crystal; system; method; remark; Hf 4f7/2 core ionization energy (relative to the vacuum level of the surface with no adsorbate, calibrated using one experimental peak) [eV]
hydroxylated monoclinic HfO2 (-111) facet with 2.3 terminal OH and 2.3 μ-OH groups per nm²; "surface Hf atom (bonded to 7 O; 1.8 Å below the adsorbate-free surface's top heavy atom) beside reacted SiMe3(OMe) (split into C3H9Si (on O) and CH3O (on Hf)), adsorbed at an areal density of 0.76/nm²"; PBEsol ΔSCF on r²SCAN+rVV10 geometries; "its lab check passed, but had no case like this; its calibration, in a metal, may not carry over; other products may be lower; less sure for a transition metal in a compound"; 21.13